Within r2SCAN+U, dicalcium ferrite (Ca2Fe2O5) [P4/mmm] is found to have a largest atomic moment of 3.71 μB, a magnetisation of 0.00 T and a lead of parallel spins over the best other order of -341 meV per magnetic atom. In the lab, Ca2Fe2O5 (Pnma) shows an ordered moment of 4.5 μB (for Fe, 4.2 K).
Ce3Ga5 [Cmcm] was studied in GGA-PBE, where its largest atomic moment equals 0.45 μB, its magnetisation equals 0.00 T, its size of the spin polarisation at Fermi level equals 0.0 % and its lead of parallel spins over the best other order equals -1 meV per magnetic atom.
Na2ReBr6 [Fm-3m] was studied in r2SCAN+rVV10, where its largest atomic moment equals 1.94 μB, its magnetisation equals 0.00 T and its lead of parallel spins over the best other order equals -29 meV per magnetic atom.
MnNaB2O5 [P-1] was studied in r2SCAN+U, where its largest atomic moment equals 3.34 μB, its magnetisation equals 0.00 T and its lead of parallel spins over the best other order equals -1 meV per magnetic atom.
CrLi2O3 [Immm] was studied in HSE06, where its largest atomic moment equals 1.72 μB, its magnetisation equals 0.48 T and its lead of parallel spins over the best other order equals 231 meV per magnetic atom.
Ti2CrNaO6 [Cm] was studied in r2SCAN+U, where its largest atomic moment equals 2.40 μB, its magnetisation equals 0.27 T and its lead of parallel spins over the best other order equals 0.0 meV per magnetic atom.
Ir2MgCe2Li2 [Cmmm] was studied in r²SCAN, where its largest atomic moment equals 0.14 μB, its magnetisation equals 0.05 T, its size of the spin polarisation at Fermi level equals 7 % and its lead of parallel spins over the best other order equals 5 meV per magnetic atom.
Within r2SCAN+U, CrRb2F4 [P4/mmm] is found to have a largest atomic moment of 2.88 μB, a magnetisation of 0.00 T and a lead of parallel spins over the best other order of -90 meV per magnetic atom.
Within GGA-PBE, GdB4 [P4/mbm] is found to have a largest atomic moment of 6.88 μB, a magnetisation of 0.00 T, a size of the spin polarisation at Fermi level of 0.0 % and a lead of parallel spins over the best other order of -17 meV per magnetic atom. In experiments on it, the ordered moment is 7.14 μB (single crystal, for Gd, low temperature, 11B-enriched, spherical neutron polarimetry).
Within r²SCAN, TaEuCa2O6 [R-3] is found to have a largest atomic moment of 5.94 μB, a magnetisation of 0.51 T and a lead of parallel spins over the best other order of 1 meV per magnetic atom.
Within GGA-PBE, LiGdSn2 [Cmcm] is found to have a largest atomic moment of 6.96 μB, a magnetisation of 0.00 T, a size of the spin polarisation at Fermi level of 0.0 % and a lead of parallel spins over the best other order of -9 meV per magnetic atom.
Cu3K2SiF12 [Pn-3m] was studied in r2SCAN+rVV10, where its largest atomic moment equals 0.72 μB, its magnetisation equals 0.00 T and its lead of parallel spins over the best other order equals -96.4 meV per magnetic atom.